Calculated properties

Within PET-MAD-S 1.6+D3(BJ) (machine-learned potential), HgS3Se2Zn4 (Imm2) is found to have a lowest zone-centre optic mode frequency (negative when imaginary) of 23.04 cm-1.
Ir2SiZr (Cmcm) was studied in PBEsol, where its lowest zone-centre optic mode frequency (negative when imaginary) equals 89.25 cm-1.
Pd4RuSc5 (P4/mmm) was studied in PET-OMat-S (machine-learned potential), where its lowest zone-centre optic mode frequency (negative when imaginary) equals 48.58 cm-1.
Within MACE-MPA-0 (machine-learned potential), Ga4ScTa2 (I4/mmm) is found to have a lowest zone-centre optic mode frequency (negative when imaginary) of 49.25 cm-1.
PtCu4 (I4/mmm) was studied in SevenNet-l3i5 (machine-learned potential) (remark: doubtful: it relaxed to a cell whose proportions differ from the given one's by over 8%), where its lowest zone-centre optic mode frequency (negative when imaginary) equals 89.06 cm-1.
Within PBEsol, Hf2N4Zr3 (P-3m1) is found to have a lowest zone-centre optic mode frequency (negative when imaginary) of 44.88 cm-1.
Pb3SSe3Sn (Cm) was studied in PET-OMat-S (machine-learned potential), where its lowest zone-centre optic mode frequency (negative when imaginary) equals 30.89 cm-1.
RuSnTiV (F-43m) was studied in PBEsol, where its lowest zone-centre optic mode frequency (negative when imaginary) equals 196.4 cm-1.
Within PET-MAD-S 1.6+D3(BJ) (machine-learned potential), AsCa2MgP (Cmc21) is found to have a lowest zone-centre optic mode frequency (negative when imaginary) of 101.4 cm-1.
N4NbTaTi2 (I4/mmm) was studied in MACE-MPA-0 (machine-learned potential), where its lowest zone-centre optic mode frequency (negative when imaginary) equals 33.17 cm-1.
InLa8Mg2 (C2/m) was studied in PET-OMat-S (machine-learned potential), where its lowest zone-centre optic mode frequency (negative when imaginary) equals 39.92 cm-1.
Pt5Zn (P4/mmm) was studied in PBEsol, where its lowest zone-centre optic mode frequency (negative when imaginary) equals 48.81 cm-1.
AgGaTe3Zn (Cm) was studied in PBEsol, where its lowest zone-centre optic mode frequency (negative when imaginary) equals 32.42 cm-1.
Within PET-MAD-S 1.6 (machine-learned potential), Hf2PdPt3 (P4mm) is found to have a lowest zone-centre optic mode frequency (negative when imaginary) of 69.74 cm-1.
BaGe2YZn2 (P-3m1) was studied in PBEsol, where its lowest zone-centre optic mode frequency (negative when imaginary) equals 54.79 cm-1.
Within r2SCAN, In5Te2Se2S (R3m) is found to have a lowest zone-centre optic mode frequency (negative when imaginary) of 29.48 cm-1.
Within PET-MAD-S 1.6 (machine-learned potential), InLaPo2 (Amm2) is found to have a lowest zone-centre optic mode frequency (negative when imaginary) of 14.03 cm-1.
SrAu2Ga2Sn (P-3m1) was studied in PET-OMat-S (machine-learned potential), where its lowest zone-centre optic mode frequency (negative when imaginary) equals 17.97 cm-1.
Within PBEsol, Rh5V4 (I4/mmm) is found to have a lowest zone-centre optic mode frequency (negative when imaginary) of 89.79 cm-1.
Within MACE-MPA-0 (machine-learned potential), AgMgZr (P4/nmm) is found to have a lowest zone-centre optic mode frequency (negative when imaginary) of 66.67 cm-1.
Al4Ti2Y (I4/mmm) was studied in PBEsol, where its lowest zone-centre optic mode frequency (negative when imaginary) equals 133.5 cm-1.
Au3Cu3Ga (P63/m) was studied in PET-OMat-S (machine-learned potential), where its lowest zone-centre optic mode frequency (negative when imaginary) equals 49.06 cm-1.
As2NiY2 (P63/mmc) was studied in PBEsol, where its lowest zone-centre optic mode frequency (negative when imaginary) equals 38.14 cm-1.
Within MEAM (force field), Ni2V3 (I4/mmm) is found to have a lowest zone-centre optic mode frequency (negative when imaginary) of 88.02 cm-1.